Calculated properties

amorphous indium zinc oxide with an atomic In:Zn ratio of 1:2, O atom (neighbours Zn at 1.98 Å (which has 4 O), In at 2.10 Å (5 O), Zn at 2.12 Å (5 O), In at 2.23 Å (5 O)), melt-quench model no. 4, without defects, 1 eV smearing, energy calibration from the experimental ZnO peak position by LAK with a full core hole on r2SCAN geometries (remark: such values missed their lab check; a learned potential made the glass) => leading-edge position of the O K-edge XAS at σ_abs = 0.25 Mb 531.46 eV, center of gravity of the O K-edge absorption from 528 to 548 eV 538.43 eV, O K-edge XAS peak position (1st of 4 peaks) 533.9 eV, position of the 2nd of 4 oxygen K-edge absorption peaks 537.0 eV, energy of the 3rd of 4 peaks in the O K-edge XAS spectrum 542.0 eV, O K-edge XAS peak position (4th of 4 peaks) 544.9 eV
pristine am-HfO2 surface, surface O atom (bonded to 2 Hf, and to Si of the adsorbate; 0.4 Å below the adsorbate-free surface's top heavy atom) beside reacted SiMe3Cl (split into C3H9Si (on O) and Cl (on Hf)), surface coverage 0.84 nm⁻² by r2SCAN+rVV10 (remark: one small patch, and a learned potential made the glass; other products may be lower) => shortest O-Hf bond distance 2.17 angstrom, longest O–Hf bond length 2.24 angstrom, O–Si(ads) bond length 1.68 angstrom
chlorinated α-Al2O3(0001) slab with a terminal Cl density of 5.1 nm⁻² and a bridging OH density of 5.1 nm⁻², N atom (in C6H18N3Zr; bonded to 2 C and Zr, and to Al of the surface) of the adsorbed product of the step O-H* + Zr(NMe2)4 → O-Zr(NMe2)3* + HNMe2, surface coverage 0.73 nm⁻² by r2SCAN+rVV10 (remark: the product may have lower forms) => internuclear distance of the nitrogen-carbon bond 1.49 angstrom, internuclear distance of the nitrogen-zirconium bond 2.29 angstrom, N–Al bond length to the surface 1.88 angstrom, z − z(top heavy atom of the adsorbate-free surface) -0.3 angstrom
NH2/NH-terminated β-Si3N4(10-10) (4.5/4.5 per nm²) after swapping 3.0 NH2 per nm² for Br, 1.32 nm² supercell by HSE06//r2SCAN+rVV10 => VBM of the upper half of the slab vs. vacuum -6.38 eV, conduction band edge of the slab's upper half on the absolute (vacuum) scale -1.32 eV
w-AlN, zinc-on-aluminum substitution next to a missing nitrogen atom, charge +1, spin 1/2, about Cs symmetry, nucleus: Al with 4 N at 1.84 to 1.90 Å, 3.14 Å from the atom with the most spin by PBEsol on HSE06 geometries (remark: the isotropic part lacks core polarization) => isotropic component of the aluminum-27 hyperfine interaction 9.54 MHz, ²⁷Al dipolar hyperfine coupling b (A_∥ = a_iso + 2b) 0.43 MHz
Ru (P6_3/mmc), ordered Ni-for-Ru substitution (1 per 16 Ru sites), P-6m2 Ru15Ni cell, zero net charge, [0001] tensile loading, transverse and shear stresses relaxed by r2SCAN (remark: run without spin, though a magnetic state lies lower at the highest stress) => length of the most stretched Ru–Ru bond at 10% tensile strain 2.882 angstrom, length of the most stretched Ru–Ru bond at 10.8% tensile strain 2.932 angstrom, length of the most stretched Ru–Ru bond at 12.5% tensile strain 3.019 angstrom, length of the most stretched Ru–Ru bond at 15% tensile strain 3.112 angstrom
RP-phase Sr5Sn4O13, fully relaxed, space group Cmc2_1, axes of the ideal Ruddlesden-Popper cell with a ≤ b by PBEsol on r2SCAN+rVV10 geometries (remark: not checked against measurements) => a-axis Born effective charge averaged over the Sr atoms 2.48 e, average Sr Born charge Z* parallel to b 2.48 e, mean Born effective charge Z*_cc of Sr 2.58 e, a-axis Born effective charge averaged over the Sn atoms 4.28 e, average Sn Born charge Z* parallel to b 4.28 e, mean Born effective charge Z*_cc of Sn 4.04 e
Sr-Sn co-doped wurtzite AlN with 8.33% Sr and 8.33% Sn on the cation sites, zero stress, single Al40Sr4Sn4N48 SQS, homogeneous polarization switching via the nonpolar h-BN-like phase by r2SCAN+rVV10 => anion switching displacement relative to the cations (mean) 1.210 angstrom, path-averaged Z* per anion -2.98 e
P-site-doped AlP (F-43m) with 7.6×10²⁰ O atoms per cm³ (3.12% of that sublattice), without spin-orbit coupling, r2SCAN cell size and shape kept as before doping, periodically spaced neutral dopants, local point group 3m by r2SCAN (remark: not checked against measurements) => shift of the valence band maximum on doping, referenced to the host atomic cores -0.024 eV, spectral weight retained by the valence band edge 91 %, O contribution to the valence band maximum 0.5 %, valence band edge spin splitting (minority minus majority) 0.010 eV, doping-induced conduction band edge shift (aligned at the host cores) 0.029 eV, conduction-band-edge spectral weight after doping 86 %
amorphous Ga-Zn oxide (Ga:Zn = 1:5), Ga atom (bonded to 4 O; 3.70 Å from the defect) at an O vacancy holding two H (charge 0; as two H on metals; the missing O was bonded to 4 Zn; nearest metals Zn at 1.6 Å, Zn at 2.1 Å, Zn at 2.1 Å, Zn at 2.7 Å and Zn at 3.5 Å) by r2SCAN (remark: not checked against measurements; a learned potential made the glass; includes a lasting rearrangement of the glass; with the core hole its sign may differ) => Ga 1s BE shift (initial state only) vs. mean Ga BE of the defect-free film 0.07 eV, initial-state Ga 1s core-level shift (CLS) from the same atom's binding energy in the pristine structure 0.18 eV
uncovered (111) face of rhodium, band of the symmetric Mo-Cl stretch of Cl bonded to Mo and Rh (mixed with the Rh-Cl stretch of Cl bonded to Mo and Rh; one mode per cell) at the reacting site after the step MoCl5 → MoCl4* + Cl*, 1.0 nm² surface cell by PBEsol (remark: the product may have lower forms) => d_avg of the bonds involved in the stretching mode 2.359 angstrom
bare Mo(110), C atom (bonded to O and 3 C; C-O 1.42 Å, C-C 1.53 Å) of intact adsorbed Hf(OtBu)4, coverage 0.65 per nm² by RPBE ΔSCF on r2SCAN+rVV10 geometries (remark: its lab check passed, but had no case like this; the hole is probably overscreened in this small cell; a charge-transfer final state, so the main line may lie higher) => E_B(C 1s) (E_F = 0, calibrated to one experimental line) 286.88 eV
aluminum at the coincidence-lattice interface between Ru(0001) and the Si-terminated (111) face of cubic 3C-SiC, substitutional at the Ru site under greatest compression, 0.76 nm² per solute, 4:3 supercell matching, rotation 30°, in-plane strain in SiC of 1.4% and 1.4% by r2SCAN (remark: not checked against measurements; an idealized interface, with no sites tried inside the SiC) => energy of the segregated solute minus that of the solute on a substitutional site in bulk Ru 0.08 eV
amorphous gallium zinc oxide with an atomic Ga:Zn ratio of 2:1, Ga atom (bonded to 4 O at 1.81 to 1.96 Å) (the lower in coupling of 2 such), defect-free quenched configuration #4 by HSE06 on r2SCAN geometries (remark: such values missed their lab check; a learned potential made the glass) => quadrupole interaction constant C_Q of the ⁷¹Ga nucleus 20.6 MHz
cubic Y2O3 (Ia-3), Ge on Y's site next to Hf on Y's site, charge -2, on the Y site with 6 O at 2.28 Å and the Y site with 6 O at 2.25 to 2.33 Å, atom: Ge with 2 O at 2.00 to 2.04 Å, part of the defect by r2SCAN => ground-state Bader charge of Ge 0.18 e
monoclinic ZrO2 (P21/c), Ir on Zr's site, charge +2, spin 3/2, about C1 symmetry, nucleus: Ir with 6 O at 1.87 to 2.01 Å, part of the defect and with the most spin by PBEsol on HSE06 geometries (remark: transition-metal guests' couplings missed their lab check; the orbital term is left out, and may be large; the isotropic part lacks core polarization) => anisotropic ¹⁹³Ir hyperfine constant b (A∥ = a + 2b) 1.07 MHz
interstitial O near the interface of amorphous SiO2 on amorphous InGaZnO4, 4.7 Å into the amorphous InGaZnO4 from interface 1, bonded to 1 Ga + 1 In + 1 O at charge +2, bonded to 2 Ga + 2 In at charge -2 by HISS (remark: one site in one model; includes a wider rearrangement of the stack; the defect moves or rebonds away from this site; not converged with the cell's size; the same calculation in HSE06 missed its lab check) => ε(0/-2) − E_VBM, a-InGaZnO4 2.50 eV
amorphous indium gallium oxide with an atomic In:Ga ratio of 1:5, Ga atom (bonded to 5 O at 1.84 to 2.05 Å), defect-free quenched configuration #3 by HSE06 on r2SCAN geometries (remark: such values missed their lab check; a learned potential made the glass) => quadrupole interaction constant C_Q of the ⁷¹Ga nucleus -20.2 MHz
clean GaAs(110) slab, Cl atom (bonded to Zr; one of 2 alike) of intact adsorbed ZrCl4, surface coverage 0.74 nm⁻² by HSE06 ΔSCF on r2SCAN+rVV10 geometries (remark: not checked against measurements) => chemical shift ΔE_b of the chlorine 2p3/2 binding energy relative to chlorine bonded to zirconium in ZrCl4 vapour -2.33 eV
α-cristobalite SiO2(101) with 4.9 NH2 per nm², band of the Si-N stretch of NH2 bonded to Si (mixed with the motion of the slab's own bonds; 4 modes per cell) at the reacting site after the step N-H* + HfCl4 → N-HfCl3* + HCl, 1.6 nm² cell by PBEsol (remark: not checked against measurements; one of several forms of this termination; the product may have lower forms) => IR intensity per cell with the field normal to the surface 73 km/mol
amorphous oxide with a metal composition of In:Ga:Zn = 2:1:3, O atom (bonded to 2 In and 2 Zn; 3.76 Å from the defect) at an O vacancy (charge +2; the missing O was bonded to 1 In, 1 Ga and 2 Zn; nearest metals Zn at 2.2 Å, Ga at 2.3 Å, Zn at 2.4 Å, In at 2.6 Å and Zn at 3.4 Å) by r2SCAN (remark: such values missed their lab check; a learned potential made the glass) => ¹⁷O QCC (C_Q) -3.13 MHz, η_Q 0.51
amorphous oxide with a metal composition of In:Ga:Zn = 1:2:1, Zn atom (neighbours O at 1.92, 1.93 and 2.06 Å; H at 1.65 Å; nearest metal Zn at 2.92 Å; 1.65 Å from the defect) at interstitial H (charge -1; as H on metal; nearest metals Zn at 1.6 Å, Ga at 1.8 Å, Ga at 2.6 Å, Ga at 3.2 Å and In at 3.2 Å) by LAK on r2SCAN geometries (remark: such values missed their lab check; a learned potential made the glass; usually not the lowest form at this charge; includes a lasting rearrangement of the glass) => ⁶⁷Zn quadrupole coupling constant (C_Q) 28.5 MHz, η_Q 0.59
zinc-blende GaP (F-43m), Cd on Ga's site next to Mg on Ga's site, in its lowest form at each charge by r2SCAN (remark: not checked against measurements) => min eig(P_ij), elastic dipole tensor, q = -1, E_F − E_VBM = 0 (positive for expansion) 3.4 eV, elastic dipole tensor, middle principal component, q = -1, E_F at VBM, positive if the defect expands the lattice 11.1 eV, largest principal value of the elastic dipole tensor in charge state -1 with the Fermi level at the VBM (positive for lattice expansion) 11.8 eV
a single In adatom at an A step (with a square microfacet) of Au(111) by transition-state theory on r2SCAN+rVV10 (remark: this method missed its lab check on barriers; the prefactor is assumed, and may be tenfold off) => interlayer mass-transport rate per path, exchange mechanism, downward, at 25 °C 2e+10 s⁻¹, interlayer mass-transport rate per path, exchange mechanism, downward, at 100 °C 4.3e+10 s⁻¹
near-interface carbon interstitial in SiO2/4H-SiC(1-100), 6.2 Å into 4H-SiC from interface 2, bonded to 1 C + 2 Si at charge +2 and to 4 Si at charge -2 by HSE06 (remark: one site in one model; this method missed its lab check) => A_iso(C-13) at the site of maximum spin density, q = +1 24.9 MHz
gas-phase reaction Pt(CH3O)(CH3)(CO)2 + CH3OH → Pt(CH3O)2(CO)2 + CH4 by ωB97X-D3(BJ) => activation entropy at 298 K and 1 bar relative to the separated reactants on the singlet surface -163.5 J/(mol K), zero-point energy correction to the activation enthalpy from separated reactants (singlet pathway) -11.0 kJ mol⁻¹
amorphous oxide with a metal composition of In:Ga:Zn = 5:1:3, In atom (with a share of the trapped electrons; neighbours O at 2.16, 2.18, 2.23 and 2.28 Å; nearest metal Ga at 2.86 Å; 2.08 Å from the defect) at an O vacancy holding one H (charge -1; as H on metal; the missing O was bonded to 2 In, 1 Ga and 1 Zn; nearest metals Ga at 1.8 Å, In at 2.1 Å, In at 2.2 Å, Zn at 2.2 Å and In at 3.5 Å) by r2SCAN ΔSCF (remark: not checked against measurements; a learned potential made the glass; it may ionize in a larger cell; metals trap two of the electrons, and in HSE06 such forms are almost never as stable as charge +1; without the cell's charged background, about 0.2 eV higher per unit of positive charge) => In 3d XPS binding energy shift vs. the mean over In atoms in the defect-free film -0.56 eV
reaction Ni(tmeda)* → Ni(CH3N(CH2)CH2CH2N(CH3)CH3)* + H* on Al-terminated Ni2Al3(10-11), tmeda: tetramethylethylenediamine by RPBE//rev-vdW-DF2 (remark: this method puts whole depositions too far uphill) => reaction energy relative to isolated adsorbed species, without coadsorbate interactions -0.22 eV
Si(100)-2×1 surface with one OH and one H per dimer and all OH groups aligned on one side of the row, reaction O-H* + O-Ti(NMe2)3* → (O)2Ti(NMe2)2* + HNMe2 (later ligand exchange; following O-H* + Ti(NMe2)4 → O-Ti(NMe2)3* + HNMe2; the grafted Ti is bonded to one O of the surface), cell area 1.18 nm² by r2SCAN+rVV10 (remark: not checked against measurements; may be largely strain) => E(separated products) − E(initial state) 0.00 eV, reaction energy to the bound products, pre-desorption -0.50 eV, energy cost of releasing the product molecule from the surface into the gas phase 0.50 eV
gaseous PCl2(OEt), name: dichloro(ethoxy)phosphine by G0W0@ωB97X-D3(BJ)//ωB97X-D3(BJ) (remark: not checked against measurements) => binding energy of the occupied level numbered 14 from the HOMO, degenerate sets counted once 21.6 eV, binding energy of the occupied level numbered 15 from the HOMO, degenerate sets counted once 25.0 eV, binding energy of the occupied level numbered 16 from the HOMO, degenerate sets counted once 25.1 eV, binding energy of the occupied level numbered 17 from the HOMO, degenerate sets counted once 26.3 eV, binding energy of the occupied level numbered 18 from the HOMO, degenerate sets counted once 32.7 eV
TiB2 (P6/mmm), beryllium diffusing interstitially by RPBE on r2SCAN geometries (remark: not checked against measurements; may not be converged with the cell's size) => solution energy at the highest saddle point, relative to bulk Be 6.38 eV
amorphous oxide with a metal composition of In:Ga:Zn = 5:1:6, In atom (bonded to 5 O; 3.15 Å from the defect) at interstitial H (charge +1; as a hydroxyl; nearest metals In at 2.6 Å, In at 2.7 Å, In at 2.7 Å, Zn at 2.9 Å and Ga at 2.9 Å) by HSE06 on r2SCAN geometries (remark: such values missed their lab check, which had only other elements; a learned potential made the glass; includes a lasting rearrangement of the glass) => C_Q(¹¹⁵In) 116 MHz